Calculated properties

transition-state theory on rev-vdW-DF2//r²SCAN+rVV10 (no better than guessing on published processes) run on bare Mo(110) versus amorphous Si3N4 with 4.3 NH2 and 4.3 NH per nm², initial uptake of tetrakis(dimethylamido)molybdenum after the inhibitor acetic acid (100 Pa; a full layer wherever it stays), precursor at 10 Pa (remark: this method missed its lab check on sticking probabilities; first steps on ideal surfaces, not a film's selectivity; one patch of a glass that a learned potential made; the reference surface relaxed to a lower form; the slab has a lower form; this approach missed its lab check on selectivity; uptake on Si3N4 may be too low) finished: log10 of the uptake selectivity for Mo(110) over Si₃N₄ (ratio of rates) at 150 °C = 12.5